According to r²SCAN, an intermetallic Ti₃Mo₂Pt(010) slab in Cmmm (19.9 Å film) has a vacuum work function of 4.3 eV.
According to SOGGA, an intermetallic Sr₂AuCu(010) slab in P2₁/m (8.9 Å film) has a DOS within ~0.2 eV of E_F of 0.503 states/eV per atom.
At the PBEsol level, intermetallic Mg₃Gd in Fm-3m (remark: not the ground state) shows a lattice parameter a of 7.279 Å. In the lab, it shows a = 7.3 Å (β1 fcc, precipitate in Mg alloy).
According to PBEsol, Ta2Mo2CN in P-3m1 (remark: without LO-TO splitting) has a highest Γ-point phonon frequency of 686 1/cm.